Calculations on the reaction [C2H6N]* + MoCl5 → Cl* + [C2H6N]MoCl4 at a full inhibitor layer of (dimethylamino)trimethylsilane (bound by SiMe3(NMe2) + F* → C2H6N* + SiC3H9F; 2.5 per nm²) on a-HfO$_2$ surface covered with fluorine at 6.7 atoms/nm² (at a gas pressure of 10 Pa, in a 1.19 nm² simulation cell) with transition-state theory on optB88-vdW//r²SCAN+rVV10 (remark: not checked against measurements; an unconfirmed saddle; one patch of a glass that a learned potential made; the slab has a lower form; with estimated vibrations) yield a Arrhenius activation energy of the reaction from the adsorbed state (400 °C) of 0.91 eV, a log10 of the rate constant of the reaction from the adsorbed state in s⁻¹ (400 °C) of 4.3 and a log10 of the reaction probability per collision (400 °C) of -5.3.

Calculations on the reaction C6H4N3* + H2 → benzotriazole + H* at a full inhibitor layer of benzotriazole (bound by benzotriazole → C6H4N3* + ½ H2; 5.0 per nm²) on bare TiN(100) (1.78 nm² cell, gas at 10 Pa) with transition-state theory on r²SCAN+rVV10 (remark: this method missed its lab check on layers' densities and losses) yield a Arrhenius activation energy of the reaction from the adsorbed state (250 °C) of 0.47 eV, a log10 of the prefactor of the reaction from the adsorbed state in s⁻¹ (250 °C) of 12.1, a log10 of the rate constant of the reaction from the adsorbed state in s⁻¹ (250 °C) of 7.6, a log10 of the reverse rate constant in s⁻¹ (250 °C) of 9.1, a Arrhenius activation energy of desorption of the gaseous product (250 °C) of 1.93 eV and a log10 of the prefactor of desorption of the gaseous product in s⁻¹ (250 °C) of 19.1.

With transition-state theory on rev-vdW-DF2//r²SCAN+rVV10, we obtain for the reaction Co(CO)3(NO) → Co(CO)2(NO)* + CO on a-SiO$_2$ slab with 4.1 surface OH per nm² (at a gas pressure of 10 Pa, in a 1.45 nm² simulation cell) (remark: this method missed its lab check on sticking probabilities; one patch of a glass that a learned potential made; the slab has a lower form) a Arrhenius activation energy of the reaction from the adsorbed state (250 °C) of 1.47 eV, a log10 of the rate constant of the reaction from the adsorbed state in s⁻¹ (250 °C) of 0.2, a log10 of the reverse rate constant in s⁻¹ (250 °C) of 10.5 and a log10 of the reaction probability per collision (250 °C) of -12.9.

Calculations on the reaction C5H7N2* + H2 → IMe + H* at a full inhibitor layer of 1,3-dimethylimidazol-2-ylidene (bound by IMe → C5H7N2* + ½ H2; 3.4 per nm²) on clean W(110) (at a gas pressure of 10 Pa, in a 1.48 nm² simulation cell) with transition-state theory on r²SCAN+rVV10 (remark: this method missed its lab check on layers' densities and losses; the saddle may be that of another motion) yield a Arrhenius activation energy of the reaction from the adsorbed state (250 °C) of 0.35 eV, a log10 of the prefactor of the reaction from the adsorbed state in s⁻¹ (250 °C) of 10.1, a log10 of the rate constant of the reaction from the adsorbed state in s⁻¹ (250 °C) of 6.8, a log10 of the reverse rate constant in s⁻¹ (250 °C) of 7.6 and a log10 of the reaction probability per collision (250 °C) of -12.7.

Calculations on the reaction HfCp(NMe2)3 → Hf(C5H5)(NMe2)2* + NMe2* (HfCp(NMe2)3 = (cyclopentadienyl)tris(dimethylamido)hafnium) at a full inhibitor layer of octylphosphonic acid (bound by OctPO3H2 → PC8H18O3* + ½ H2; 5.4 per nm²) on clean Cu(111) (at a gas pressure of 10 Pa, in a 1.48 nm² simulation cell) with transition-state theory on rev-vdW-DF2//r²SCAN+rVV10 (remark: not checked against measurements; a structure isn't fully relaxed; a surface atom is drawn up, over an unknown barrier; from a constrained structure, not a true saddle; its electronic state is in doubt; with estimated vibrations) yield a Arrhenius activation energy of the reaction from the adsorbed state (250 °C) of 3.94 eV, a log10 of the rate constant of the reaction from the adsorbed state in s⁻¹ (250 °C) of -28.2 and a log10 of the reaction probability per collision (250 °C) of -43.5.